DFT results

* Hf1 N4 Si2 (space group Pm, No. 6): DFT (PBE) mean distance from Hf to its 4 nearest neighbours 2.023 Å
* C6 Hf1 Si3 Ti2 (space group Cm, No. 8): DFT (PBE) mean distance from Hf to its 4 nearest neighbours 2.138 Å, mean distance from Ti to its 4 nearest neighbours 2.026 Å
* Ge2HfSiN4O2 (space group P1): DFT (PBEsol) mean distance from Hf to its 4 nearest neighbours 2.005 Å